First-principles data

Task: estimate the r2SCAN+U result for O9 Sr2 V3 in Cc, no. 9.
Answer: net magnetization 0.00 μB per atom

Task: estimate the r2SCAN result for the (0001) surface plane of C3 Ca2 O9 Sr1 in P31c, no. 159 (remark: may be polar).
Answer: surface energy 2.14 J/m2

Task: estimate the G₀W₀@HSE06 result for O5 Sc2 Sr2 in C2/m, no. 12.
Answer: min. Eg^dir (G0W0, HSE06 start) 6.30 eV and minimum direct gap minus fundamental gap (G0W0 on HSE06) 0.02 eV

Task: estimate the PBEsol+DMFT at 600 K with a fixed double counting, paramagnetic result for VTcGa in I4mm.
Answer: DMFT gap in the paramagnetic phase 0.0 eV, DMFT quasiparticle mass enhancement m*/mb 1.33, γ_DMFT per f.u. 11.1 mJ/(mol K²), largest unscreened (instantaneous) local moment along one axis within DMFT 1.87 μB and largest screened local moment along one axis from paramagnetic DMFT 0.38 μB

Task: estimate the r2SCAN+rVV10 result for C2H6TeSBr4 in P-1.
Answer: E_f -0.28 eV atom⁻¹

Q: What does r2SCAN give for the (110) surface plane of Hf1 O5 Y2 in Cmcm, no. 63?
A: The ionisation energy is 5.84 eV.

Q: What does diffusion Monte Carlo on cohesion (with LDA's fixed nodes, against r2SCAN+rVV10) give for Ba2 Ca1 P2 in P21/c, no. 14?
A: The DMC correction to the cohesive energy is -0.32 eV atom⁻¹.

Task: estimate the r2SCAN+U result for Fe1 La3 O6 in Cmc21, no. 36.
Answer: E_f -3.30 eV atom⁻¹